Calculated properties

Task: estimate the GW (G₀W₀@r2SCAN) result for Ag2 In2 S6 Si1 (Cc, no. 9).
Answer: theoretical band gap 2.33 eV
As measured, it has a band gap of 2.41 eV (monoclinic).

Task: estimate the r2SCAN result for Cu2 La2 O2 S1 Te1 (P4mm, no. 99).
Answer: electrons per atom (filled shells, O 2p) 4.7, band centre from the valence band top (filled shells, O 2p) -3.85 eV, electrons per atom (filled shells, Te 5s) 1.7, band centre from the valence band top (filled shells, Te 5s) -11.59 eV, electrons per atom (filled shells, Te 5p) 4.8 and band centre from the valence band top (filled shells, Te 5p) -3.04 eV

Task: estimate the r2SCAN result for Bi1 Cs1 K1 O3 (C2/c, no. 15).
Answer: interband ε2 (3 eV) 1.2 and interband ε2 (5 eV) 2.7

Q: What does r2SCAN give for Na2PbInF8 (Pmmm)?
A: The formation energy is -2.68 eV/atom.

Task: estimate the r2SCAN+rVV10 shifted to the HSE06 gap result for Pd1 S1 Se1 (P2₁2₁2₁, no. 19).
Answer: theoretical onset above band gap 0.84 eV, onset of direct absorption at 10 per μm 1.93 eV, direct absorption at 589 nm 15 per μm and efficiency of an ideal solar cell 0.5 μm thick by direct absorption 11.2 %

Q: What does HSE06 give for Co1 Hf1 P1 (Pnma, no. 62)?
A: The theoretical band gap with spin-orbit coupling is 0.00 eV.

Q: What does r2SCAN give for Zr3WFe8 (R3m)?
A: The mean Bader basin volume (Zr) is 13.9 Å³, the mean Bader basin volume (W) is 19.6 Å³ and the mean Bader basin volume (Fe) is 13.9 Å³.

Task: estimate the r2SCAN result for Al2 Ca5 In1 (I4/mcm, no. 140).
Answer: volume 31.7 Å³/atom

Q: What does r2SCAN give for Au4 In1 Sc3 (P4/mmm, no. 123)?
A: The colour CIELAB (L*) is 72, the colour CIELAB (a*) is 4, the colour CIELAB (b*) is 4 and the colour CIELAB (C*) is 5.

Q: What does r2SCAN give for C1 Cl12 Sc7 (R3, no. 146)?
A: The magnetisation is 0.027 T and the spin polarisation at Fermi level is -96 %.

Task: estimate the r2SCAN result for SrCa2Mg2In2 (R-3m).
Answer: resistivity times mean free path along worst axis 67.2 ×10⁻¹⁶ Ω m²

Q: What does r2SCAN give for C3 Cr2 Si3 V4 (C2/c, no. 15)?
A: The field gradient Vzz (Cr) is -1.33 ×10²¹ V/m², the field gradient's asymmetry (Cr) is 0.15, the quadrupole coupling size (Cr) is 4.84 MHz and the highest NQR line (Cr) is 2.43 MHz.

Task: estimate the r2SCAN result for Ag1 Ca1 Pt4 (F4̄3m, no. 216).
Answer: nearest neighbours (Pt–Pt) 2.66 Å, nearest neighbours (Ca–Pt) 3.12 Å and nearest neighbours (Pt–Ag) 3.12 Å

Q: What does r2SCAN+U give for Lu1 Ni1 O3 Rb1 (Cmcm, no. 63)?
A: The electrons per atom (filled shells, Rb 4p) is 6.0, the band centre from the valence band top (filled shells, Rb 4p) is -10.58 eV, the electrons per atom (filled shells, Lu 5d) is 1.3, the band centre from the valence band top (filled shells, Lu 5d) is -3.13 eV, the electrons per atom (filled shells, Lu 4f) is 14 and the band centre from the valence band top (filled shells, Lu 4f) is -2.15 eV.

Q: What does r2SCAN give for Ga1 Rh2 Sn1 Sr1 (P4/nmm, no. 129)?
A: The interband ε2 (0.5 eV) is 73, the interband ε2 (0.75 eV) is 47, the interband ε2 (1 eV) is 32, the interband ε2 (1.25 eV) is 27, the interband ε2 (1.5 eV) is 23 and the interband ε2 (2 eV) is 16.

Task: estimate the r2SCAN result for Mn1 Rh3 (Pm3̄m, no. 221).
Answer: log moment slope with log volume 0.79 and hydrostatic bulk modulus 218 GPa

Q: What does r2SCAN give for Mg5 Ni6 Si1 (Immm, no. 71)?
A: The field gradient Vzz (Si) is -1.11 ×10²¹ V/m² and the field gradient's asymmetry (Si) is 0.86.

Q: What does r2SCAN give for Ti2Fe2Pt2GaAl (P-4m2)?
A: The states at the Fermi level is 0.32 per eV per atom.

Q: What does r2SCAN give for La2CuAlSe5 (Cmc21)?
A: The field gradient Vzz (Cu) is 3.75 ×10²¹ V/m², the field gradient's asymmetry (Cu) is 0.03, the quadrupole coupling size (Cu) is 20.0 MHz, the highest NQR line (Cu) is 9.99 MHz, the field gradient Vzz (Al) is -0.32 ×10²¹ V/m² and the field gradient's asymmetry (Al) is 0.26.

Task: estimate the r2SCAN+rVV10 result for C₃₂H₃₆N₂O₄S₂ (P1̄, no. 2).
Answer: mean electron effective mass 3.40 m_e

Task: estimate the r2SCAN result for KSnF3 (P-1).
Answer: bulk over shear modulus 2.03, longitudinal sound speed 2.88 km/s, transverse sound speed 1.57 km/s, mean sound speed 1.75 km/s, Debye temperature 197 K and minimum lattice thermal conductivity 0.48 W/(m K)

Q: What does r2SCAN give for In1 Mg2 Pt3 (P3̄m1, no. 164) (remark: elastically unstable)?
A: The elastic constant (C11) is 211 GPa, the elastic constant (C12) is 122 GPa, the elastic constant (C13) is 95.4 GPa, the elastic constant (C33) is 249 GPa, the elastic constant (C44) is 8.0 GPa and the elastic constant (C14) is -51.4 GPa.

Task: estimate the r2SCAN+rVV10 result for Sn4SbAsSe2 (P2/m).
Answer: quadrupole coupling size (As) 25.3 MHz and highest NQR line (As) 12.9 MHz

Task: estimate the r2SCAN result for Pt9Si2Sb (P4/mmm).
Answer: colour CIELAB (L*) 82, colour CIELAB (a*) -3, colour CIELAB (b*) 0.00 and colour CIELAB (C*) 3